Simulation summary

formula & space group & system & method & remark & result \\
\hline
Ho2CoGe6 & Cmce & (001) surface & RPBE & - & DFT-RPBE adsorption energy E$_{ads}$ of C 3.42 eV; RPBE E$_{ad}$(CH$_{3}$) 0.29 eV; RPBE adsorption energy of C relative to that of CH$_{3}$ 3.13 eV \\
NbAg & Cmme & - & DFT-r2SCAN & - & cell volume per atom 17.6 Å3/atom \\
Na$_{2}$NbSbO$_{6}$ & P2$_{1}$/c & - & an optimally tuned hybrid (PBE-based, with a spin-orbit correction) & - & computed lowest direct band gap minus fundamental band gap from the optimally tuned hybrid 0.02 eV \\
SnSiF$_{6}$ & R$\bar{3}$ & (01$\bar{1}$2) face & r²SCAN+rVV10 & - & surface energy σ 0.25 J m⁻² \\
InAlSe2 & I4/mcm & (110) surface & r²SCAN+rVV10 & - & surface energy σ 0.31 J m⁻² \\
Na$_{2}$Ti$_{4}$Nb$_{5}$N$_{11}$ & P$\bar{6}$m2 & - & DFT-r2SCAN & - & cell volume per atom 10.6 Å3/atom \\
TlInCl$_{2}$ & Fm$\bar{3}$m & (100) face & r²SCAN+rVV10 & perhaps lowered by a distortion & surface energy σ 0.28 J m⁻² \\
Ba$_{3}$Ir$_{2}$O$_{9}$ & R$\bar{3}$c & (10$\bar{1}$4) face & DFT-r2SCAN & - & surface energy σ 0.67 J m⁻² \\
WMo$_{4}$Si$_{3}$ & I4/mcm & - & DFT-r2SCAN & - & crystal density 9.48 g/cc; signed distance to the hull of all other phases (positive above) 4 meV per atom; cohesive energy 5.92 eV/atom; electronic density of states at the Fermi level N(E$_{F}$) 0.51 per eV per atom \\
NbMn & Pm$\bar{3}$m & (211) face, spin-paired calculation & DFT-r2SCAN & - & surface energy σ 3.17 J m⁻² \\
Mg$_{3}$Ti$_{4}$N$_{4}$ & P$\bar{3}$m1 & (0001) face & DFT-r2SCAN & - & r2SCAN-calculated energy of nondissociative adsorption of H$_{2}$O -0.38 eV \\
PbZnIn$_{4}$V$_{6}$O$_{24}$ & C2/m & - & r²SCAN+U & - & computed band gap E$_{g}$ 2.41 eV \\
CdBeTe2 & Pna21 & (010) surface & r²SCAN+rVV10 & - & ionization energy 5.53 eV \\
Sr2B5O9(OH)·H2O & P1 & - & DFT-r2SCAN & - & shear elastic modulus 45 GPa; Young's modulus (Y) 112 GPa \\
Cu$_{21}$Mn$_{3}$Si$_{3}$O$_{12}$(PO$_{4}$)$_{5}$ & P1 & - & DFT-r2SCAN & - & formation enthalpy -1.42 eV/atom \\
Mn2CoGa & Imm2 & (001) surface & DFT-r2SCAN & - & surface energy σ 1.84 J m⁻² \\